{"compound": "ScF₃ (bulk)", "space_group": "Pm-3m", "system": "etch reaction ScF3(s) + HCOOH(g) → ScF2(HCOO)(g) + HF(g)", "method": "HSE06-D3(BJ)//r2SCAN+rVV10", "remark": "only r2SCAN+rVV10 has a lab check's verdict", "overall reaction energy per atom removed [eV]": 3.32}
{"compound": "dissociation of adsorbed MoNCl₂ into adsorbed MoCl₂ and N on Mo/N-terminated β-Mo₂N(001)", "method": "RPBE//rev-vdW-DF2", "remark": "the saddle has no imaginary mode on a rigid slab; an earlier saddle may be higher", "activation barrier from the adsorbed reactant [eV]": 1.40}
{"compound": "Al₂Ti", "space_group": "Cmmm", "system": "0.2 at.% Ti excess, a < b", "method": "RPBE + dilute-defect thermodynamics", "remark": "the same calculation in r2SCAN missed its lab check on diffusion in compounds; a lower path may exist; may not be converged with the cell's size", "effective activation energy at 300 °C of diffusion by the Ti interstitial, formation plus migration (along c) [eV]": 4.46}
{"compound": "CH₃I on the (111) surface of iridium", "method": "rev-vdW-DF2", "zero-point energy change on adsorption [eV]": 0.02, "net Bader charge on the adsorbate [e]": 0.29, "work function change on adsorption (one adsorbate per 1.03 nm²) [eV]": -1.09, "highest harmonic wavenumber of the adsorbate [cm-1]": 3097}
{"compound": "cleavage of chlorine from surface-bound AlBr₂Cl, with AlBr₂ and Cl both staying adsorbed, on Al₃Ta(110) terminated by aluminum", "method": "rev-vdW-DF2", "remark": "this method missed its lab check; no saddle was found on the path; the top lies below the separated reactants or products", "energy of the proposed path's top above the adsorbed reactant [eV]": 0.34, "energy of the proposed path's top relative to the gas-phase reactant [eV]": -2.07}
{"compound": "Al_Mo defect 4.6 Å beneath the Si-terminated hexagonal MoSi₂(101̄1) surface", "method": "RPBE on rescaled rev-vdW-DF2 geometries", "remark": "the same calculation in rev-vdW-DF2 missed its lab check on pure metals", "substitution energy (Al taken from solid Al, Mo returned to solid Mo) [eV]": 2.87}
{"compound": "gas-phase reaction CH2NH → CH2N + H", "method": "a collision-limit estimate on ωB97M(2)//PBE0-D3(BJ) with Lindemann falloff", "remark": "not checked against measurements", "log10 of an upper bound on the rate constant in s⁻¹ (300 °C, in 100 Pa of N2)": -20.6}
{"compound": "gas-phase reaction TiCp2Me2 + HF → TiCpMe2F + CpH", "method": "PBE0-D3(BJ)", "magnitude of the transition state's imaginary frequency [cm-1]": 743, "F-H distance in the transition state (breaking bond) [Å]": 1.141, "Ti-C distance in the transition state (breaking bond) [Å]": 3.635, "C-H distance in the transition state (forming bond) [Å]": 1.431, "Ti-F distance in the transition state (forming bond) [Å]": 2.022}
{"compound": "gas-phase dissociative ionization e⁻ + Ru(C4H6) → Ru + 1,3-C4H6⁺ + 2 e⁻", "system": "ligand: butadiene", "method": "CCSD(T)//ωB97X-D3(BJ)", "remark": "not checked against measurements; some of this molecule's thresholds have a large triples correction; an atom's spin-orbit lowering may be too small", "thermochemical threshold energy at 0 K [eV]": 11.50}
{"compound": "(100) face of ZnCl₂ in the δ phase", "system": "reaction Zn* + en(g) → Zn(en)* (en = ethylenediamine) at a top Zn atom (originally bonded to 4 Cl), 1.82 nm^2 surface supercell", "method": "rev-vdW-DF2//r2SCAN+rVV10", "remark": "not checked against measurements", "reaction energy of the ligand's uptake [eV]": -1.24}
{"compound": "gas-phase reaction WCl5(OtBu) → WCl5 + OtBu", "method": "a collision-limit estimate on ωB97M-V//PBE0-D3(BJ)", "remark": "not checked against measurements; unsure, as CCSD(T) disagrees; spin-orbit coupling is treated only roughly", "log10 of an upper bound on the high-pressure rate constant in s⁻¹ (200 °C)": -9.3, "log10 of an upper bound on the high-pressure rate constant in s⁻¹ (300 °C)": -4.3, "log10 of an upper bound on the high-pressure rate constant in s⁻¹ (400 °C)": -0.7}
{"compound": "amorphous Al2O3 with 7.2 OH per nm²", "system": "MoCl5 adsorbed on a full inhibitor layer of pivalic acid (bound by tBuCOOH + OH* → C5H9O2* + H2O; 3.6 per nm²), less one molecule per cell,, 1.11 nm² cell", "method": "transition-state theory on rev-vdW-DF2//r2SCAN+rVV10", "remark": "not checked against measurements; one patch of a glass that a learned potential made; the slab has a lower form; with estimated vibrations", "Arrhenius activation energy of molecular desorption (400 °C) [eV]": 0.56, "log10 of the rate constant of molecular desorption in s⁻¹ (250 °C)": 11.1, "log10 of the rate constant of molecular desorption in s⁻¹ (400 °C)": 12.3, "log10 of the rate constant of molecular desorption in s⁻¹ (550 °C)": 13.1}
{"compound": "gas-phase abstraction from Si₂H₆ by atomic hydrogen to form SiH₃SiH₂ and H₂", "method": "transition-state theory with Eckart tunneling on PBE0-D3(BJ)//ωB97X-D3(BJ)", "log10 of the rate constant in cm³ molecule⁻¹ s⁻¹ (100 °C, high-pressure limit)": -10.0, "log10 of the rate constant in cm³ molecule⁻¹ s⁻¹ (200 °C, high-pressure limit)": -9.9, "log10 of the rate constant in cm³ molecule⁻¹ s⁻¹ (300 °C, high-pressure limit)": -9.8, "log10 of the rate constant in cm³ molecule⁻¹ s⁻¹ (400 °C, high-pressure limit)": -9.7}
{"compound": "fully H-covered Si(110) surface (one terminal H per first-layer Si)", "system": "band of the bend of SiH bonded to three Si (10 modes per cell) at the reacting site before the step Si-H* + MoO2Cl2 → Si-MoO2Cl* + HCl, supercell cross-section 1.3 nm²", "method": "DFT-PBEsol", "remark": "not checked against measurements", "infrared intensity (per cell, field normal to the surface) [km/mol]": 4.4}
{"compound": "WSi₂", "space_group": "I4/mmm", "system": "Si monovacancy at the (110) SF, fault vector 1/4[11̄1]", "method": "DFT-r2SCAN", "relaxation volume (far from the fault) [Å³]": -2.0}
{"compound": "low-density amorphous InGaZnO₄ (5.24 g/cm³)", "system": "In atom (neighbours O at 2.11, 2.14, 2.16, 2.17, 2.25 and 2.30 Å; nearest metal Zn at 3.06 Å; 2.96 Å from the defect) at interstitial H (charge 0; as H on metal; nearest metals Zn at 1.8 Å, In at 2.7 Å, In at 3.0 Å, Zn at 3.4 Å and Zn at 3.5 Å)", "method": "LAK on r2SCAN geometries", "remark": "a learned potential made the glass; the isotropic part lacks core polarization; this form is never the stable one in HSE06", "isotropic ¹¹⁵In hyperfine coupling [MHz]": -32.3, "principal ¹¹⁵In hyperfine value (smallest in size) [MHz]": -30.8, "principal ¹¹⁵In hyperfine value (middle in size) [MHz]": -32.2, "principal ¹¹⁵In hyperfine value (largest in size) [MHz]": -34.0}
{"compound": "native copper oxide modeled as Cu₂O(100) with 5.6 bridging OH nm⁻²", "system": "reaction C6H11O* + H* → C6H12O at a full inhibitor layer of 3-hexyne (bound by hexyne + H* → C6H11*; 2.8 per nm²), simulation cell cross-section 1.43 nm²", "method": "transition-state theory on r2SCAN+rVV10", "remark": "this method missed its lab check on layers' densities and losses", "Arrhenius activation energy of the forward reaction (250 °C) [eV]": 1.40, "log10 of the prefactor of the forward reaction in s⁻¹ (250 °C)": 12.2, "log10 of the rate constant of the forward reaction in s⁻¹ (250 °C)": -1.3, "log10 of the reverse rate constant in s⁻¹ (250 °C)": 12.6, "Arrhenius activation energy of desorption of the gaseous product (250 °C) [eV]": 1.43, "log10 of the prefactor of desorption of the gaseous product in s⁻¹ (250 °C)": 19.2}
{"compound": "loss of F⁻ from RhH₂F on gas-phase electron attachment to leave neutral RhH₂", "method": "r2SCAN-D4//ωB97X-D3(BJ)", "remark": "not checked against measurements; a species has a lower, rearranged form", "thermochemical threshold energy at 0 K [eV]": 0.52}
{"compound": "gas-phase EI fragmentation S(OH) + e⁻ → [OH]⁺ + S + 2e⁻", "method": "PBE0-D3(BJ)//ωB97X-D3(BJ)", "remark": "not checked against measurements", "thermochemical threshold energy at 0 K [eV]": 16.26}
{"compound": "ZrO₂ in the monoclinic P21/c phase, V substituting on 12.5% of cation sites and N on 6.25% of anion sites", "system": "stress-free, Zr₂₈V₄O₆₀N₄ SQS supercell, one configuration", "method": "r2SCAN+rVV10", "mean Bader charge of V [e]": 2.19, "mean Bader charge of Zr [e]": 2.67, "mean Bader charge of O [e]": -1.31, "mean Bader charge of N [e]": -1.21}
{"compound": "near-interface V_O, amorphous HfO₂ on 1L WSe₂", "system": "2.5 Å into the amorphous HfO2 from interface 1, total charge +1, reaction: H in the O vacancy → the vacancy + H on a nearby anion", "method": "HISS", "remark": "one path at one site in one model; not checked against measurements", "forward barrier [eV]": 2.40, "reverse barrier [eV]": 0.35, "reaction energy (final less initial state) [eV]": 2.05}
{"compound": "the gas-phase reaction Fe(chd)(CO)3 → Fe(chd)(CO)2 + CO", "system": "chd: 1,3-cyclohexadiene", "method": "PBE0-D3(BJ)", "Fe-C distance to the leaving ligand in the reactant [Å]": 1.771, "total Wiberg-Mayer bond order to the leaving ligand": 0.85, "relaxed force constant of the bond that breaks [N/m]": 304, "Bader charge on the leaving ligand in the reactant [e]": -0.18, "electronic dissociation energy to unrelaxed fragments [kJ/mol]": 221}
{"compound": "delta-TiN", "method": "DFT-r2SCAN", "remark": "not checked against measurements", "electron-phonon coupling constant λ": 0.757, "transport electron-phonon coupling constant λ_tr": 1.05, "logarithmic average phonon energy ω_log [meV]": 33.2}
{"compound": "Ni_Pd in free-standing monolayer penta-PdSe₂", "method": "DFT-HSE06", "remark": "a charge is only barely stable", "most stable charge with Fermi level in mid gap [e]": 0.00, "highest stable charge [e]": 0.00, "lowest stable charge [e]": -1}